Calculated properties

We ran r2SCAN on the complex of two manganese atoms replacing two rhodium atoms in cubic Rh (space group Fm3̄m) (supercell with 108 lattice sites) and found that its distance between the two manganese atoms in the most energetically favorable arrangement found is 4.65 Å.